Calculated properties

[r2SCAN+rVV10] SiOCH model surface of methylated a-SiO2 (2.8 Si-CH3/nm², 1.4 OH/nm²), reaction OH* + Si(nBu)(OH)3 → C4H11O3Si* + H2O (Si(nBu)(OH)3 = butyltrihydroxysilane), 1.45 nm² surface unit cell (remark: one patch of a glass that a learned potential made; the slab may have a lower form): Si–O bond length of the newly formed bond in the product = 1.60 Å
[r2SCAN+rVV10] β-Si3N4(0001) passivated by 6.0 NH2 and 6.0 NH per nm², etch step (*N)2SiF2 + H2O(g) → (*N)SiF2(OH) + *NH (H2O breaking the Si-N back bond; once the site has reacted with 1 HF; the site also has a dative bond to *NH2), surface unit cell of 1.50 nm²: new Si–O bond length in the product = 1.66 Å, new N–H bond length in the product = 1.02 Å
[r2SCAN+rVV10] H-terminated Si(100)-(2×1), one H per dimer atom, etch step (*Si)2(*SiH)SiH + H2O(g) + H2O(g) → (*Si)(*SiH)SiH(OH) + *SiH + H2O(g) (H2O breaking the Si-Si back bond, with a second H2O as the proton's relay), surface unit cell of 1.18 nm²: new Si–O bond length in the product = 1.66 Å, new Si–H bond length in the product = 1.48 Å
[r2SCAN+rVV10] amorphous HfO2 with 6.7 OH per nm², reaction Si(nBu)(OH)3 → Si(nBu)(OH)2* + OH* (Si(nBu)(OH)3 = butyltrihydroxysilane), 1.19 nm² cell (remark: one patch of a glass that a learned potential made; other bonds change too): Si–O bond length of the newly formed bond in the product = 1.70 Å, O–Hf bond length of the newly formed bond in the product = 2.11 Å
[r2SCAN+rVV10] a-InGaZnO4 surface, OH coverage 6.9 nm⁻², reaction O-SiH2(NHtBu)* + H2O → O-SiH2(OH)* + tBuNH2 (co-reactant's ligand exchange; following O-H* + SiH2(NHtBu)2 → O-SiH2(NHtBu)* + tBuNH2; the grafted Si is bonded to one O of the surface), surface cell area 1.16 nm² (remark: one patch of a glass that a learned potential made): length of the newly formed Si-O bond in the product = 1.67 Å, length of the newly formed H-O bond in the product = 0.96 Å
[r2SCAN+rVV10] amorphous Al2O3 with 7.2 OH per nm², reaction O-H* + Si2H6 → O-SiH3* + SiH4, 1.11 nm² cell (remark: one patch of a glass that a learned potential made; other bonds change too; the slab has a lower form): Si–O bond length of the newly formed bond in the product = 1.61 Å
[r2SCAN+rVV10] O-terminated TiN(111) with 1 ML O on the sites of the next N layer and H on 1/3 of the O atoms, reaction O-H* + SiMe3(NMe2) → O-SiMe3* + HNMe2 (SiMe3(NMe2) = (dimethylamino)trimethylsilane), 0.93 nm² surface unit cell: Si–O bond length of the newly formed bond in the product = 1.70 Å